[r²SCAN+rVV10] SiOCN glass (H atomic fraction 11%, model stoichiometry Si40O40N18C10H14), reaction Si-O + HCl → Si-Cl + H-O of one molecule with one Si-O bond, at one 1.62 Å bond picked as typical, with the attacked Si bonded to 3 O and 1 N, and the leaving O to 2 Si at an angle of 120° to the bond, before the molecule comes (remark: the glass is a bond-switching model): Bader charge on the attacked Si atom = 3.21 e, leaving O Bader charge = -1.64 e
[r²SCAN+rVV10] SiO2 glass with six Si atoms per OH group (represented by Si36O75H6), reaction Si-OH + HBr → Si-Br + H2O of one molecule with one Si-OH bond, at one 1.61 Å bond picked for a low transition state, with the attacked Si bonded to 4 O, and the leaving O to 1 H and 1 Si at an angle of 125° to the bond, before the molecule comes (remark: the glass is a bond-switching model): Bader charge on the attacked Si atom = 3.27 e, leaving O Bader charge = -1.47 e
[r²SCAN+rVV10] SiBCN glass (H atomic fraction 8%, model stoichiometry Si28B24N54C8H10), reaction Si-C + CH3OH → Si-OCH3 + H-C of one molecule with one Si-C bond, at one 1.82 Å bond picked for a low transition state, with the attacked Si bonded to 3 N and 1 C, and the leaving C to 1 B and 2 Si at angles of 106° and 133° to the bond, with the molecule beside it, before it reacts (remark: the glass is a bond-switching model; other bonds change too): Bader charge on the attacked Si atom = 3.04 e, leaving C Bader charge = -2.58 e, Bader charge on the O atom of the molecule = -1.20 e, Bader charge on the transferred H atom = 0.62 e
[r²SCAN+rVV10] fluorosilicate glass (SiOF) with 7% F (modelled as Si36F8O68), reaction Si-O + HBr → Si-Br + H-O of one molecule with one Si-O bond, at one 1.62 Å bond picked as typical, with the attacked Si bonded to 4 O, and the leaving O to 2 Si at an angle of 150° to the bond, at the transition state (remark: the glass is a bond-switching model): Bader charge on the attacked Si atom = 3.13 e, leaving O Bader charge = -1.46 e, Bader charge on the Br atom of the molecule = -0.65 e, Bader charge on the transferred H atom = 0.64 e
[r²SCAN+rVV10] Hf2Si2O5N2 (amorphous), reaction Si-O + HBr → Si-Br + H-O of one molecule with one Si-O bond, at one 1.6 Å bond picked for a low transition state and for a low product, with the attacked Si bonded to 3 O and 1 N, and the leaving O to 1 Si and 1 Hf at an angle of 137° to the bond, at the transition state (remark: a learned potential made the glass; the highest of 2 saddles; the attacked bond doesn't fully break): Bader charge on the attacked Si atom = 3.13 e, leaving O Bader charge = -1.48 e, Bader charge on the Br atom of the molecule = -0.64 e, Bader charge on the transferred H atom = 0.63 e
[r²SCAN+rVV10] Zn2SiO4 (amorphous), reaction Si-O + CH3OH → Si-OCH3 + H-O of one molecule with one Si-O bond, at one 1.65 Å bond picked as typical, with the attacked Si bonded to 4 O, and the leaving O to 1 Si and 2 Zn at angles of 90° and 161° to the bond, with the molecule beside it, before it reacts (remark: a learned potential made the glass; other bonds change too): Bader charge on the attacked Si atom = 3.22 e, leaving O Bader charge = -1.47 e, Bader charge on the O atom of the molecule = -1.23 e, Bader charge on the transferred H atom = 0.66 e
[r²SCAN+rVV10] hydrogenated amorphous silicon, with 10% H (modelled as H12Si108), reaction Si-H + HBr → Si-Br + H2 of one molecule with one Si-H bond, at one 1.49 Å bond picked for a low transition state, with the attacked Si bonded to H at 1.49, Si at 2.37, Si at 2.42 and Si at 2.48 Å, and the leaving H to 1 Si, at the transition state (remark: a learned potential made the glass; other bonds change too; the highest of 3 saddles; a higher saddle may lie on the way; the gap nearly closes, so one determinant may be unreliable): Bader charge on the attacked Si atom = 0.02 e, leaving H Bader charge = -0.03 e, Bader charge on the Br atom of the molecule = -0.57 e, Bader charge on the transferred H atom = 0.00 e
[r²SCAN+rVV10] amorphous Si40C44H60 (SiC:H, [H] = 42 at.%), reaction Si-C + CH3OH → Si-OCH3 + H-C of one molecule with one Si-C bond, at one 1.91 Å bond picked for a low transition state, with the attacked Si bonded to 1 H and 3 C, and the leaving C to 1 H and 3 Si at angles of 101°, 103° and 131° to the bond, in the product (remark: the glass is a bond-switching model): Bader charge on the attacked Si atom = 2.87 e, leaving C Bader charge = -1.42 e, Bader charge on the O atom of the molecule = -1.38 e, Bader charge on the transferred H atom = 0.00 e